formula	case	method	remark	stable charge state q for any E_F in the a-InGaZnO4 gap [e]
a-SiO2/a-InGaZnO4 interface with a nearby oxygen vacancy	site in the amorphous SiO2 film, 4.1 Å off interface 1, CN = 2 (Si)	HSE06	one site in one model; shallow levels aren't counted	2